Simulation summary

At the r²SCAN level, hexagonal Ti₃Ir₂PtAl₃ in P6̄2m shows a lowest zone-centre optic mode frequency (negative when imaginary) of 94.69 cm⁻¹.
At the HSE06 level, tetragonal AgInTe₂ in I4̄2d (-2.4% biaxial strain in the (100) plane) shows a lowest zone-centre optic mode frequency (negative when imaginary) of 29.65 cm⁻¹.